Relaxed structures from a DFT study of a C vacancy near the interface of Al2O3 on 4H-SiC(0001)

They can include metastable forms and reference structures, such as a clean host or a free molecule. Learned potentials proposed many of the starting structures, and made any amorphous part.

A periodic cell (Al50C74H4O81Si75, charge +1, net moment 1 μB), relaxed in r2SCAN:
284
Lattice="11.0974 0 0 -0.4268 11.0892 0 0.2194 0.2714 24.2736" pbc="T T T"
C 8.16 0.79 0.119
C 10.309 3.072 0.22
C 7.297 3.738 0.211
C 4.264 4.431 0.18
C 6.464 6.647 0.227
C 0.42 8.201 0.201
C 5.569 9.621 0.175
C 0.04 0.085 0.29
C 5.158 1.511 0.314
C 3.412 7.507 0.281
C 8.658 8.907 0.256
C 2.572 10.471 0.282
C 2.198 2.331 0.381
C 1.275 5.228 0.375
C 9.44 5.971 0.425
Si 6.468 0.258 0.797
Si 8.589 2.513 0.786
Si 5.592 3.263 0.84
Si 4.719 6.181 0.766
Si 6.872 8.393 0.784
Si 8.981 10.676 0.848
Si 0.441 1.835 0.879
Si 7.711 5.44 0.899
Si 1.684 7.01 0.856
Si 3.908 9.202 0.895
Si 0.855 9.892 0.872
Si 3.476 1.066 0.981
Si 2.622 4.053 1.005
Si 10.686 4.732 1.046
Si 9.895 7.693 0.976
C 6.452 0.291 2.724
C 8.584 2.517 2.726
C 4.712 6.22 2.72
C 6.886 8.433 2.71
C 3.459 1.056 2.828
C 0.475 1.803 2.777
C 5.587 3.263 2.752
C 7.713 5.463 2.79
C 1.728 6.968 2.773
C 9.86 7.703 2.836
C 3.876 9.2 2.773
C 0.895 9.926 2.768
C 9.005 10.664 2.751
C 2.603 4.028 2.861
C 10.701 4.736 2.881
Si 1.74 0.56 3.408
Si 9.853 1.299 3.388
Si 6.878 2.021 3.363
Si 3.899 2.787 3.436
Si 8.98 4.229 3.431
Si 6 4.988 3.388
Si 3.018 5.768 3.425
Si 0.037 6.475 3.441
Si 8.137 7.197 3.396
Si 5.169 7.943 3.354
Si 2.169 8.696 3.385
Si 10.28 9.439 3.404
Si 7.299 10.156 3.37
Si 4.329 10.905 3.41
Si 0.894 3.508 3.459
C 1.747 0.565 5.298
C 9.859 1.297 5.293
C 6.872 2.022 5.279
C 3.889 2.78 5.323
C 0.9 3.51 5.339
C 8.998 4.241 5.325
C 6 4.989 5.293
C 0.018 6.471 5.328
C 8.132 7.203 5.291
C 5.158 7.941 5.272
C 2.172 8.716 5.285
C 10.283 9.436 5.296
C 7.296 10.153 5.276
C 4.313 10.898 5.305
C 2.997 5.769 5.366
Si 6.449 0.294 5.913
Si 3.459 1.044 5.924
Si 0.467 1.782 5.934
Si 8.572 2.516 5.928
Si 5.605 3.26 5.924
Si 2.604 4.008 5.947
Si 10.715 4.739 5.945
Si 7.714 5.479 5.924
Si 4.737 6.227 5.929
Si 1.687 7.036 5.906
Si 9.83 7.711 5.905
Si 6.861 8.434 5.913
Si 3.885 9.167 5.915
Si 0.89 9.938 5.908
Si 8.997 10.661 5.911
C 6.438 0.272 7.802
C 3.469 1.023 7.809
C 0.484 1.773 7.821
C 8.584 2.517 7.82
C 5.623 3.248 7.813
C 2.639 3.975 7.831
C 10.765 4.768 7.833
C 7.742 5.473 7.809
C 4.756 6.189 7.819
C 9.844 7.695 7.781
C 6.863 8.42 7.806
C 3.847 9.113 7.818
C 0.909 9.918 7.791
C 9.002 10.653 7.798
Si 8.139 0.779 8.444
Si 5.181 1.521 8.433
Si 10.3 3 8.45
Si 9.446 5.979 8.448
Si 0.44 8.205 8.362
Si 8.567 8.934 8.44
Si 10.711 11.132 8.437
Si 2.196 2.247 8.461
Si 7.32 3.763 8.466
Si 4.348 4.462 8.459
Si 1.396 5.165 8.535
Si 6.474 6.696 8.47
Si 3.509 7.376 8.518
Si 5.588 9.634 8.467
Si 2.609 10.396 8.453
C 8.123 0.766 10.337
C 5.181 1.533 10.303
C 10.279 2.971 10.326
C 9.463 5.982 10.313
C 0.509 8.125 10.268
C 8.579 8.924 10.311
C 10.732 11.097 10.315
C 2.205 2.258 10.366
C 7.326 3.781 10.381
C 4.336 4.466 10.352
C 1.34 5.173 10.402
C 6.472 6.686 10.351
C 3.469 7.417 10.381
C 5.589 9.635 10.367
C 2.618 10.403 10.351
Si 0.482 1.741 10.915
Si 8.557 2.486 10.909
Si 5.629 3.243 10.945
Si 9.864 7.702 10.941
Si 0.918 9.855 10.924
Si 9.001 10.641 10.916
Si 6.41 0.278 10.987
Si 3.496 1.044 10.969
Si 2.641 3.971 10.979
Si 10.686 4.707 10.959
Si 7.793 5.523 11.046
Si 4.782 6.188 10.976
Si 1.758 6.897 10.978
Si 6.881 8.407 11.006
Si 3.885 9.156 10.973
H 0.51 1.694 12.388
O 10.582 4.664 12.539
H 4.743 6.171 12.465
O 9.076 10.724 12.546
O 6.186 0.325 12.614
O 3.633 1.129 12.641
O 8.438 2.429 12.567
O 5.605 3.173 12.613
O 1.823 6.867 12.633
O 9.771 7.886 12.59
O 6.926 8.277 12.602
O 3.763 9.241 12.618
O 0.884 9.621 12.557
O 2.777 3.995 12.651
O 8.014 5.692 12.672
Al 4.259 10.816 13.493
Al 3.994 2.872 13.597
Al 8.132 7.421 13.564
Al 9.358 4.111 13.678
Al 2.001 8.475 13.686
Al 10.195 9.425 13.684
Al 9.58 1.042 13.756
Al 6.912 2.354 13.767
Al 2.56 5.414 13.956
O 10.334 2.623 14.136
O 10.531 11.126 14.372
O 7.973 1.018 14.608
O 5.141 1.92 14.644
O 7.741 3.766 14.597
O 8.725 8.897 14.608
O 2.714 10.154 14.591
O 3.939 4.385 14.744
O 2.88 7.082 14.729
O 0.474 8.735 14.769
O 2.07 1.733 14.859
Al 1.128 11.106 14.887
O 1.262 4.569 14.966
Al 0.712 2.825 15.059
O 9.762 5.241 15.053
O 5.168 10.432 15.13
O 7.62 6.822 15.236
Al 7.931 5.138 15.739
Al 6.69 11.171 15.779
Al 0.131 5.508 15.989
Al 3.833 9.613 16.067
Al 8.155 8.383 16.218
Al 4.749 1.39 16.268
Al 4.45 4.407 16.431
Al 2.845 7.169 16.492
O 10.968 2.395 16.629
O 0.983 6.895 16.642
Al 0.378 8.621 16.601
O 0.596 10.704 16.608
O 6.244 4.388 16.758
O 4.533 8.002 16.823
O 2.314 8.893 16.839
O 6.412 1.38 16.895
O 7.376 10.009 16.896
O 3.479 11.124 17.015
O 4.064 2.788 17.148
O 9.71 8.463 17.146
O 8.889 5.066 17.319
O 3.258 5.541 17.27
Al 0.24 0.961 17.58
O 0.345 4.709 17.64
Al 6.857 2.948 17.697
O 7.296 7.442 17.712
Al 10.041 3.573 17.75
Al 1.926 10.453 17.852
O 8.537 2.625 18.088
Al 5.633 7.778 18.203
O 1.859 1.111 18.377
Al 1.877 5.182 18.414
Al 8.646 6.477 18.363
O 9.663 11.217 18.544
Al 3.285 2.132 18.593
O 0.583 9.08 18.611
Al 7.123 10.311 18.681
O 5.545 9.482 18.884
Al 9.9 9.081 18.973
O 10.647 2.6 19.22
O 2.382 3.572 19.209
O 2.7 10.002 19.344
Al 9.151 1.457 19.399
O 6.164 3.459 19.356
O 9.825 7.243 19.422
O 4.605 1.19 19.476
O 5.359 6.458 19.512
O 7.371 0.811 19.551
O 8.186 9.298 19.61
O 1.691 6.447 19.681
Al 4.311 10.471 19.67
O 8.135 5.509 19.768
Al 1.782 8.427 19.828
Al 6.474 5.116 19.943
Al 1.016 2.843 20.112
Al 5.921 2.048 20.454
O 3.38 8.134 20.607
Al 9.432 6.289 20.924
O 1.52 1.37 21.039
O 10.204 9.699 20.953
Al 4.424 6.892 21.053
O 9.618 1.165 21.199
O 0.672 4.185 21.183
Al 1.503 5.819 21.425
Al 8.511 9.185 21.405
O 4.511 10.334 21.435
Al 11.157 0.264 21.484
O 1.365 9.1 21.515
O 4.421 2.561 21.604
O 3.418 5.475 21.602
O 11.022 6.848 21.737
O 8.28 7.396 21.718
O 7.203 2.339 21.792
O 6.439 5.146 21.783
O 5.724 7.881 21.854
O 9.246 4.691 22.018
Al 3.024 9.336 22.037
O 7.266 10.362 21.966
Al 2.984 1.445 22.125
Al 8.259 0.944 22.376
Al 7.653 3.957 22.516
Al -0.012 8.532 22.516
Al 5.75 9.601 22.481
Al 3.935 4.069 22.614
Al 6.878 6.785 22.569
Al 10.84 4.199 22.729
O 2.754 10.965 23.034
O 0.384 0.367 23.14
O 3.512 8.047 23.128
O 9.358 9.155 23.118
O 2.602 2.821 23.181
O 1.225 5.252 23.221
H 5.352 1.775 23.493
H 9.711 6.285 23.61

A periodic cell (Al50C74H4O81Si75, charge +1, net moment 1 μB), relaxed in r2SCAN:
284
Lattice="11.0974 0 0 -0.4268 11.0892 0 0.2194 0.2714 24.2736" pbc="T T T"
C 8.164 0.777 0.121
C 10.314 3.058 0.215
C 7.302 3.729 0.209
C 4.269 4.421 0.173
C 6.471 6.639 0.222
C 0.424 8.189 0.206
C 5.57 9.609 0.184
C 0.045 0.068 0.296
C 5.162 1.499 0.313
C 3.415 7.496 0.28
C 8.661 8.895 0.261
C 2.575 10.458 0.287
C 2.202 2.317 0.373
C 1.278 5.216 0.371
C 9.446 5.961 0.424
Si 6.472 0.246 0.8
Si 8.593 2.501 0.783
Si 5.596 3.253 0.834
Si 4.727 6.171 0.758
Si 6.877 8.382 0.788
Si 0.446 1.819 0.875
Si 7.716 5.432 0.896
Si 1.688 6.997 0.857
Si 3.907 9.188 0.904
Si 0.863 9.874 0.885
Si 8.986 10.663 0.852
Si 3.48 1.054 0.979
Si 2.626 4.036 0.993
Si 10.69 4.718 1.041
Si 9.9 7.681 0.98
C 6.456 0.279 2.726
C 8.587 2.502 2.721
C 5.592 3.254 2.747
C 4.724 6.21 2.707
C 6.894 8.422 2.716
C 3.463 1.04 2.825
C 0.481 1.782 2.775
C 2.607 4.005 2.844
C 7.719 5.456 2.788
C 1.736 6.944 2.775
C 9.869 7.689 2.841
C 3.874 9.183 2.79
C 0.908 9.9 2.789
C 9.012 10.649 2.756
C 10.703 4.718 2.877
Si 1.748 0.539 3.414
Si 9.857 1.286 3.388
Si 6.88 2.011 3.36
Si 3.905 2.77 3.426
Si 0.898 3.489 3.45
Si 8.978 4.215 3.422
Si 6.005 4.981 3.385
Si 3.036 5.739 3.398
Si 0.043 6.455 3.44
Si 8.149 7.188 3.404
Si 5.176 7.932 3.359
Si 2.174 8.659 3.419
Si 10.288 9.424 3.415
Si 7.305 10.146 3.375
Si 4.333 10.893 3.412
C 1.756 0.535 5.307
C 9.862 1.288 5.294
C 6.87 2.018 5.274
C 3.898 2.759 5.31
C 0.902 3.491 5.33
C 8.985 4.227 5.311
C 6.005 4.991 5.292
C 3.042 5.711 5.309
C 0.025 6.441 5.327
C 8.154 7.2 5.304
C 5.171 7.937 5.277
C 10.294 9.425 5.308
C 7.304 10.151 5.281
C 4.316 10.888 5.303
C 2.174 8.635 5.358
Si 6.453 0.294 5.914
Si 3.466 1.035 5.925
Si 0.472 1.764 5.932
Si 8.567 2.506 5.924
Si 5.605 3.262 5.918
Si 2.617 3.98 5.923
Si 10.692 4.709 5.927
Si 7.716 5.478 5.922
Si 4.74 6.228 5.926
Si 1.727 6.874 5.906
Si 9.862 7.702 5.923
Si 6.877 8.434 5.92
Si 3.9 9.164 5.93
Si 0.902 9.904 5.934
Si 9.007 10.654 5.918
C 6.453 0.307 7.802
C 3.471 1.058 7.809
C 0.483 1.775 7.818
C 8.568 2.518 7.815
C 5.609 3.284 7.807
C 2.625 3.997 7.805
C 10.686 4.72 7.807
C 7.722 5.498 7.806
C 4.694 6.25 7.821
C 9.925 7.695 7.804
C 6.888 8.438 7.814
C 3.911 9.21 7.825
C 0.931 9.92 7.817
C 9.016 10.659 7.807
Si 8.144 0.793 8.445
Si 5.184 1.554 8.431
Si 10.275 2.988 8.441
Si 4.324 4.507 8.448
Si 1.301 5.171 8.387
Si 9.435 5.989 8.446
Si 10.723 11.141 8.448
Si 2.191 2.274 8.453
Si 7.311 3.783 8.46
Si 6.449 6.725 8.469
Si 3.486 7.542 8.524
Si 0.511 8.237 8.495
Si 8.602 8.938 8.451
Si 5.624 9.682 8.475
Si 2.629 10.44 8.465
C 8.129 0.791 10.339
C 5.183 1.565 10.301
C 10.276 2.997 10.317
C 4.333 4.504 10.337
C 1.338 5.241 10.304
C 9.458 6.013 10.311
C 8.585 8.947 10.324
C 10.736 11.129 10.328
C 2.202 2.297 10.355
C 7.325 3.806 10.374
C 6.47 6.714 10.351
C 3.472 7.468 10.392
C 0.496 8.176 10.357
C 5.6 9.671 10.376
C 2.621 10.441 10.365
Si 0.481 1.778 10.914
Si 8.558 2.513 10.905
Si 5.625 3.278 10.937
Si 2.632 4.023 10.938
Si 10.692 4.744 10.926
Si 9.004 10.668 10.924
Si 6.415 0.314 10.992
Si 3.496 1.086 10.966
Si 7.792 5.546 11.041
Si 4.777 6.225 10.97
Si 1.762 6.934 10.978
Si 9.857 7.728 10.974
Si 6.883 8.434 11.01
Si 3.895 9.198 10.989
Si 0.922 9.905 10.968
H 0.515 1.734 12.387
O 10.611 4.69 12.51
H 4.74 6.193 12.459
O 6.189 0.375 12.62
O 3.629 1.174 12.638
O 8.436 2.455 12.561
O 5.601 3.212 12.605
O 2.761 4.045 12.618
O 1.829 6.872 12.633
O 9.759 7.907 12.621
O 6.923 8.291 12.605
O 3.776 9.288 12.632
O 0.897 9.683 12.601
O 9.077 10.75 12.555
O 8.027 5.705 12.669
Al 4.259 10.865 13.503
Al 3.991 2.911 13.577
Al 8.126 7.443 13.575
Al 9.364 4.152 13.653
Al 1.997 8.503 13.705
Al 10.176 9.455 13.711
Al 9.575 1.075 13.761
Al 6.909 2.378 13.758
Al 2.545 5.445 13.938
O 10.333 2.658 14.123
O 10.51 11.153 14.399
O 7.971 1.046 14.611
O 5.131 1.946 14.633
O 7.744 3.79 14.585
O 8.703 8.928 14.623
O 2.712 10.177 14.606
O 3.927 4.409 14.728
O 2.872 7.11 14.73
O 0.463 8.758 14.783
O 2.057 1.746 14.86
Al 1.117 11.121 14.891
O 1.258 4.589 14.961
O 9.763 5.275 15.036
Al 0.706 2.844 15.056
O 5.163 10.471 15.141
O 7.614 6.84 15.239
Al 7.934 5.154 15.729
Al 6.696 11.195 15.785
Al 0.128 5.525 15.986
Al 3.831 9.634 16.075
Al 8.145 8.399 16.229
Al 4.75 1.401 16.258
Al 4.445 4.421 16.417
Al 2.843 7.185 16.494
O 10.958 2.406 16.623
O 0.981 6.91 16.646
Al 0.374 8.636 16.615
O 0.594 10.719 16.618
O 6.24 4.404 16.751
O 4.533 8.019 16.823
O 2.314 8.909 16.848
O 6.41 1.402 16.893
O 7.37 10.026 16.904
O 3.476 11.144 17.026
O 4.062 2.801 17.137
O 9.703 8.473 17.152
O 8.894 5.078 17.308
O 3.257 5.554 17.264
Al 0.234 0.978 17.585
O 0.346 4.717 17.635
Al 6.856 2.968 17.693
Al 10.04 3.582 17.748
O 7.292 7.453 17.716
Al 1.923 10.469 17.859
O 8.534 2.64 18.097
Al 5.629 7.786 18.206
O 1.854 1.129 18.386
Al 1.879 5.188 18.41
Al 8.647 6.486 18.359
O 9.658 11.224 18.547
Al 3.293 2.14 18.583
O 0.579 9.086 18.614
Al 7.12 10.319 18.689
O 5.541 9.489 18.889
Al 9.896 9.09 18.979
O 10.654 2.599 19.212
O 2.389 3.579 19.205
Al 9.151 1.465 19.402
O 6.161 3.466 19.354
O 9.824 7.249 19.422
O 2.692 10.014 19.354
O 4.607 1.195 19.473
O 5.359 6.464 19.512
O 7.371 0.819 19.557
O 8.182 9.303 19.614
O 1.691 6.45 19.68
Al 4.306 10.477 19.675
O 8.137 5.51 19.76
Al 1.78 8.43 19.828
Al 6.475 5.121 19.94
Al 1.026 2.836 20.104
Al 5.928 2.049 20.448
O 3.382 8.139 20.603
Al 9.434 6.289 20.92
O 1.52 1.366 21.045
O 10.202 9.7 20.955
Al 4.422 6.893 21.052
O 9.622 1.169 21.204
O 0.675 4.18 21.176
Al 1.502 5.815 21.422
Al 8.511 9.183 21.408
O 4.51 10.336 21.44
Al 11.159 0.263 21.489
O 1.365 9.094 21.518
O 4.426 2.556 21.603
O 3.419 5.474 21.6
O 11.021 6.845 21.737
O 8.279 7.393 21.712
O 7.206 2.339 21.792
O 6.444 5.145 21.78
O 5.722 7.88 21.857
O 9.249 4.687 22.014
Al 3.023 9.332 22.039
O 7.266 10.36 21.971
Al 2.992 1.436 22.122
Al 8.26 0.942 22.377
Al 7.657 3.956 22.514
Al -0.011 8.528 22.52
Al 5.749 9.599 22.486
Al 3.937 4.064 22.607
Al 6.879 6.783 22.565
Al 10.843 4.19 22.723
O 2.754 10.956 23.041
O 0.389 0.327 23.146
O 3.511 8.042 23.128
O 9.358 9.14 23.121
O 2.603 2.812 23.174
O 1.224 5.245 23.216
H 5.357 1.763 23.493
H 9.718 6.28 23.61

A periodic cell (Al50C74H4O81Si75, charge +1, net moment 1 μB), relaxed in r2SCAN:
284
Lattice="11.0974 0 0 -0.4268 11.0892 0 0.2194 0.2714 24.2736" pbc="T T T"
C 8.18 0.793 0.119
C 10.327 3.08 0.231
C 7.314 3.741 0.211
C 4.281 4.433 0.172
C 6.486 6.65 0.22
C 0.439 8.203 0.205
C 5.589 9.623 0.174
C 0.057 0.088 0.291
C 5.174 1.512 0.311
C 3.431 7.51 0.278
C 8.68 8.908 0.263
C 2.589 10.473 0.279
C 2.212 2.332 0.374
C 1.293 5.232 0.377
C 9.463 5.975 0.431
Si 6.487 0.261 0.794
Si 8.607 2.517 0.788
Si 5.608 3.265 0.835
Si 4.742 6.183 0.755
Si 6.894 8.395 0.783
Si 0.458 1.837 0.883
Si 7.732 5.444 0.895
Si 1.704 7.013 0.859
Si 3.927 9.206 0.89
Si 0.872 9.894 0.874
Si 9 10.679 0.851
Si 3.491 1.069 0.976
Si 2.638 4.051 0.995
Si 9.919 7.693 0.989
Si 10.708 4.74 1.058
C 6.473 0.297 2.719
C 8.602 2.522 2.727
C 5.602 3.266 2.747
C 4.741 6.223 2.702
C 6.912 8.435 2.709
C 3.471 1.06 2.824
C 0.492 1.803 2.782
C 2.617 4.024 2.847
C 7.736 5.468 2.786
C 1.758 6.97 2.775
C 3.898 9.207 2.768
C 0.913 9.925 2.771
C 9.025 10.665 2.754
C 10.724 4.747 2.898
C 9.892 7.699 2.854
Si 5.192 7.947 3.344
Si 1.756 0.557 3.413
Si 9.868 1.301 3.392
Si 6.894 2.028 3.36
Si 3.912 2.79 3.431
Si 8.999 4.234 3.432
Si 6.023 4.991 3.377
Si 3.053 5.758 3.396
Si 8.164 7.199 3.402
Si 2.194 8.699 3.384
Si 10.3 9.44 3.414
Si 7.318 10.161 3.369
Si 4.349 10.917 3.4
Si 0.911 3.508 3.462
Si 0.081 6.482 3.474
C 1.756 0.552 5.31
C 9.867 1.299 5.298
C 6.882 2.034 5.274
C 3.894 2.785 5.321
C 0.91 3.507 5.342
C 9.014 4.249 5.323
C 6.028 4.991 5.278
C 3.063 5.737 5.305
C 8.167 7.204 5.299
C 5.183 7.95 5.261
C 2.207 8.717 5.283
C 10.3 9.435 5.307
C 7.311 10.162 5.275
C 4.332 10.923 5.288
C 0.104 6.483 5.395
Si 6.464 0.31 5.909
Si 3.466 1.053 5.921
Si 0.475 1.777 5.938
Si 8.578 2.522 5.929
Si 5.609 3.27 5.917
Si 2.611 4.017 5.939
Si 7.729 5.482 5.923
Si 4.771 6.226 5.902
Si 1.852 7.009 5.909
Si 9.87 7.71 5.929
Si 6.885 8.441 5.909
Si 3.919 9.202 5.895
Si 0.907 9.914 5.922
Si 9.01 10.662 5.917
Si 10.725 4.735 5.956
C 6.44 0.3 7.796
C 3.448 1.057 7.806
C 0.474 1.759 7.826
C 8.556 2.512 7.821
C 5.591 3.272 7.807
C 2.583 4.055 7.83
C 10.678 4.714 7.837
C 7.712 5.481 7.807
C 4.742 6.217 7.789
C 9.846 7.683 7.806
C 6.866 8.434 7.8
C 3.895 9.207 7.787
C 0.918 9.843 7.813
C 9.002 10.651 7.806
Si 8.13 0.786 8.446
Si 5.166 1.541 8.428
Si 4.31 4.5 8.446
Si 3.493 7.481 8.358
Si 8.562 8.934 8.45
Si 2.603 10.419 8.448
Si 10.714 11.107 8.445
Si 2.172 2.286 8.459
Si 10.26 2.974 8.455
Si 7.292 3.772 8.465
Si 1.235 5.195 8.537
Si 9.405 5.969 8.458
Si 6.451 6.714 8.457
Si 0.408 8.141 8.497
Si 5.601 9.67 8.455
C 8.103 0.774 10.34
C 5.162 1.548 10.298
C 10.251 2.974 10.333
C 4.306 4.484 10.338
C 9.428 5.992 10.325
C 6.436 6.705 10.336
C 3.401 7.437 10.265
C 8.553 8.931 10.323
C 2.591 10.423 10.345
C 10.714 11.105 10.323
C 2.183 2.275 10.363
C 7.301 3.793 10.38
C 1.295 5.184 10.406
C 0.458 8.151 10.357
C 5.564 9.648 10.352
Si 0.461 1.752 10.916
Si 8.53 2.495 10.916
Si 5.603 3.261 10.939
Si 4.725 6.224 10.912
Si 3.85 9.16 10.929
Si 8.979 10.649 10.922
Si 6.386 0.286 10.98
Si 3.478 1.059 10.964
Si 2.612 3.989 10.971
Si 10.647 4.714 10.97
Si 7.75 5.539 11.048
Si 1.728 6.909 10.97
Si 9.822 7.709 10.979
Si 6.848 8.421 11.004
Si 0.896 9.882 10.957
H 0.5 1.698 12.389
H 4.648 6.263 12.4
O 10.542 4.672 12.548
O 6.163 0.318 12.606
O 3.62 1.13 12.637
O 8.414 2.44 12.573
O 5.584 3.183 12.607
O 2.763 4.004 12.644
O 1.838 6.874 12.621
O 9.731 7.89 12.625
O 6.887 8.299 12.601
O 3.738 9.221 12.581
O 0.881 9.668 12.592
O 9.062 10.731 12.552
O 7.953 5.725 12.67
Al 4.245 10.79 13.474
Al 3.983 2.872 13.589
Al 8.083 7.435 13.571
Al 9.348 4.091 13.698
Al 2 8.476 13.682
Al 10.163 9.428 13.708
Al 9.561 1.037 13.766
Al 6.89 2.365 13.773
Al 2.558 5.415 13.951
O 10.327 2.612 14.138
O 10.499 11.122 14.398
O 7.953 1.024 14.607
O 5.138 1.937 14.645
O 7.728 3.772 14.601
O 8.683 8.917 14.62
O 2.716 10.136 14.582
O 3.931 4.385 14.739
O 2.873 7.08 14.727
O 2.057 1.713 14.848
O 0.462 8.738 14.772
Al 1.113 11.082 14.868
O 1.256 4.563 14.959
Al 0.709 2.815 15.058
O 9.754 5.226 15.067
O 5.162 10.427 15.117
O 7.611 6.824 15.246
Al 7.924 5.141 15.747
Al 6.679 11.167 15.777
Al 0.131 5.502 15.987
Al 3.834 9.609 16.063
Al 8.144 8.386 16.231
Al 4.741 1.392 16.263
Al 4.444 4.405 16.427
Al 2.843 7.166 16.491
O 10.969 2.395 16.631
O 0.979 6.893 16.638
Al 0.376 8.619 16.605
O 0.599 10.694 16.603
O 6.237 4.386 16.758
O 4.534 8 16.822
O 2.314 8.889 16.837
O 6.402 1.377 16.894
O 7.366 10.013 16.903
O 3.477 11.121 17.007
O 4.054 2.787 17.145
O 9.706 8.466 17.148
O 8.879 5.064 17.329
O 3.254 5.539 17.268
Al 0.243 0.952 17.567
O 0.342 4.709 17.638
Al 6.856 2.945 17.694
O 7.295 7.445 17.721
Al 10.037 3.573 17.752
Al 1.929 10.451 17.847
O 8.536 2.616 18.078
Al 5.63 7.777 18.206
O 1.857 1.107 18.371
Al 1.875 5.181 18.413
Al 8.647 6.479 18.369
O 9.668 11.22 18.543
Al 3.281 2.131 18.592
O 0.585 9.077 18.609
Al 7.121 10.312 18.686
O 5.544 9.48 18.887
Al 9.902 9.084 18.975
O 10.637 2.616 19.229
O 2.378 3.571 19.208
O 2.702 10.001 19.341
Al 9.155 1.459 19.397
O 6.17 3.459 19.355
O 9.829 7.246 19.422
O 4.605 1.191 19.473
O 5.361 6.457 19.513
O 7.37 0.813 19.555
O 8.19 9.303 19.613
O 1.694 6.447 19.68
Al 4.312 10.473 19.669
O 8.139 5.513 19.776
Al 1.785 8.428 19.828
Al 6.478 5.115 19.943
Al 1.012 2.847 20.115
Al 5.93 2.045 20.45
O 3.383 8.134 20.607
Al 9.442 6.292 20.926
O 1.526 1.372 21.034
O 10.212 9.702 20.952
Al 4.43 6.894 21.054
O 9.626 1.163 21.197
O 0.68 4.189 21.19
Al 1.513 5.82 21.426
Al 8.523 9.189 21.407
O 4.519 10.334 21.434
Al 11.166 0.265 21.485
O 1.372 9.106 21.516
O 4.431 2.56 21.601
O 3.426 5.475 21.601
O 11.032 6.851 21.737
O 8.292 7.401 21.719
O 7.213 2.341 21.791
O 6.447 5.146 21.784
O 5.733 7.882 21.852
O 9.256 4.696 22.024
Al 3.032 9.338 22.036
O 7.278 10.364 21.969
Al 2.99 1.448 22.12
Al 8.27 0.947 22.376
Al 7.664 3.959 22.516
Al 0.001 8.53 22.521
Al 5.761 9.602 22.479
Al 3.949 4.069 22.608
Al 6.89 6.787 22.563
Al 10.85 4.208 22.738
O 2.763 10.968 23.032
O 0.396 0.377 23.141
O 3.523 8.05 23.126
O 9.377 9.155 23.123
O 2.609 2.824 23.173
O 1.233 5.262 23.224
H 5.366 1.775 23.49
H 9.741 6.294 23.617
